DFT results

We ran HSE06 on a Ge vacancy paired with an O vacancy (VGe–VO) in argutite (germanium dioxide) (charge -1, spin 1/2, about Cs symmetry, nucleus: Ge with 6 O at 1.87 to 1.95 Å, 3.36 Å from the atom with the most spin) and found that its e²qQ/h of ⁷³Ge is 17.5 MHz, its η$_{EFG}$ is 0.84 and its spin-up minus spin-down electron count in the atom's Voronoi cell is 0.000 electrons.